We ran r2SCAN+rVV10 on AgCu₂Al₄ (R3̄m, #166) and found that its DOS within ~0.2 eV of EF is 0.266 states/eV per atom.